Computed values

formula  space group  system  method  remark  energy of substitution [eV]
SnSi3C2Ge2  P3m1  Bi substituting for Si (next to 3 C and 1 Ge), 1 in 12  AM05  doubtful: it includes the strain energy of another functional's geometry  0.52
pyrite-type zinc dioxide  -  In-on-Zn substitution, 1-in-16 replacement  r2SCAN  -  -0.08
Ga5AlNP5  Pm  Cd substituting for Ga (site 4 of 5), 1 in 10  LDA  doubtful: it includes the strain energy of another functional's geometry  1.49
PtLa8Ge5  I-4  Sb-on-Ge substitution (site 2 of 2), 1-in-10 replacement  r²SCAN+D3(BJ)-ATM  -  -0.84
CuAg3  P4/nmm  Au-on-Ag substitution (site 3 of 3), 1-in-24 replacement  r2SCAN  -  -0.33
HgNaRb2F6  Fm-3m  In-on-Hg substitution, 1-in-4 replacement  r²SCAN+SOC  doubtful: it includes the strain energy of another functional's geometry  -6.70
Sc5Si3  P6_3/mcm  Sb-on-Sc substitution (15-fold site), 1-in-20 replacement  r2SCAN  -  1.70
Nb2ScBa3O9  P-3m1  Cs-on-Ba substitution (site 2 of 2), 1-in-6 replacement  r2SCAN  doubtful: it includes the strain energy of another functional's geometry  2.51